Simulation summary

low-density amorphous InGaZnO4 (4.75 g/cm³), Ga atom (bonded to 5 O; 3.59 Å from the defect) at an O vacancy holding one H (charge +1; as H on metal; the missing O was bonded to 1 Ga and 3 Zn; nearest metals Ga at 1.7 Å, Zn at 2.0 Å, Zn at 2.3 Å, Zn at 2.6 Å and Ga at 3.8 Å) | r²SCAN (remark: such values missed their lab check; a learned potential made the glass) | nuclear quadrupole coupling constant C_Q of ⁷¹Ga: -10.6 MHz | η (EFG): 0.68